compound  space group  theory  result
LaB$_{3}$C$_{3}$ clathrate  -  DFT (r2SCAN)  theoretical density 5.81 g/cm^3; decomposition energy ΔE$_{d}$ (compound minus competing phases) 309 meV atom⁻¹; cohesive energy E$_{c}$ 6.59 eV/atom
Rb$_{2}$Mg$_{3}$GeP$_{4}$  C222  r2SCAN+rVV10  theoretical density 2.91 g/cm^3; decomposition energy ΔE$_{d}$ (compound minus competing phases) 19 meV atom⁻¹; cohesive energy E$_{c}$ 3.19 eV/atom
Ni2BeB3  P63/mmc  DFT (r2SCAN)  theoretical density 5.91 g/cm^3; cohesive energy E$_{c}$ 5.24 eV/atom; electronic density of states at the Fermi level N(E$_{F}$) 0.29 per eV per atom
ZnBe$_{5}$N$_{4}$  P3m1  DFT (r2SCAN)  theoretical density 3.70 g/cm^3; decomposition energy ΔE$_{d}$ (compound minus competing phases) 56 meV atom⁻¹; cohesive energy E$_{c}$ 4.93 eV/atom
V$_{5}$Mn$_{2}$Zn$_{3}$  Pm  DFT (r2SCAN)  theoretical density 6.80 g/cm^3; decomposition energy ΔE$_{d}$ (compound minus competing phases) 51 meV atom⁻¹; cohesive energy E$_{c}$ 3.52 eV/atom; electronic density of states at the Fermi level N(E$_{F}$) 0.59 per eV per atom
Cs$_{18}$CrAs$_{14}$O$_{4}$I$_{10}$  P1  r2SCAN+rVV10  theoretical density 4.26 g/cm^3; decomposition energy ΔE$_{d}$ (compound minus competing phases) 48 meV atom⁻¹; cohesive energy E$_{c}$ 3.11 eV/atom
YAu$_{3}$P$_{2}$  Cm  r2SCAN+rVV10  theoretical density 9.66 g/cm^3; cohesive energy E$_{c}$ 4.35 eV/atom; electronic density of states at the Fermi level N(E$_{F}$) 0.234 per eV per atom
Nb$_{2}$Ni$_{3}$P$_{4}$  P2$_{1}$/m  r2SCAN+rVV10  theoretical density 6.47 g/cm^3; decomposition energy ΔE$_{d}$ (compound minus competing phases) 41 meV atom⁻¹; cohesive energy E$_{c}$ 5.48 eV/atom; electronic density of states at the Fermi level N(E$_{F}$) 0.54 per eV per atom
Na$_{2}$LaSe  P4/nmm  DFT (PBEsol)  theoretical density 3.29 g/cm^3; decomposition energy ΔE$_{d}$ (compound minus competing phases) 106 meV atom⁻¹; electronic density of states at the Fermi level N(E$_{F}$) 0.60 per eV per atom
CrBi$_{3}$As  P1  r2SCAN+rVV10  theoretical density 8.98 g/cm^3; decomposition energy ΔE$_{d}$ (compound minus competing phases) 61 meV atom⁻¹; cohesive energy E$_{c}$ 2.99 eV/atom; electronic density of states at the Fermi level N(E$_{F}$) 0.19 per eV per atom
Zr$_{3}$C  P6$_{3}$/mmc  DFT (r2SCAN)  theoretical density 6.30 g/cm^3; decomposition energy ΔE$_{d}$ (compound minus competing phases) 53 meV atom⁻¹; cohesive energy E$_{c}$ 6.67 eV/atom; electronic density of states at the Fermi level N(E$_{F}$) 0.50 per eV per atom
RbHg$_{2}$Cd$_{2}$As$_{3}$  Pmmm  r2SCAN+rVV10  theoretical density 7.36 g/cm^3; decomposition energy ΔE$_{d}$ (compound minus competing phases) 89 meV atom⁻¹; cohesive energy E$_{c}$ 1.95 eV/atom; electronic density of states at the Fermi level N(E$_{F}$) 0.06 per eV per atom